Crystal & Symmetry & Method & Result \\
\hline
hexagonal CaLaNi$_{6}$Pd$_{2}$B$_{2}$ & P6/mmm & r2SCAN & Ni–B nearest-neighbor distance 2.00 Å; Ni–Pd nearest-neighbor distance 2.65 Å; Ca–Ni nearest-neighbor distance 2.89 Å; La–Pd nearest-neighbor distance 2.96 Å \\
KBiCuCl6 & C2 & r2SCAN+rVV10 & valence-band effective DOS at room temperature 3.1e+20 per cm³; valence-band separation E$_{v1}$ − E$_{v2}$ within the VBM spin channel 0.03 eV; magnitude of the VBM offset between spin channels 0.09 eV \\
tetragonal BiMnRhO$_{6}$ & P4$_{2}$nm & r2SCAN+U & electronic DOS at the Fermi energy 0.47 per eV per atom \\
orthorhombic Cu$_{4}$SnGe & Cmcm & r2SCAN & distance between nearest copper atoms 2.54 Å; Cu–Ge nearest-neighbor distance 2.56 Å; Cu–Sn nearest-neighbor distance 2.66 Å \\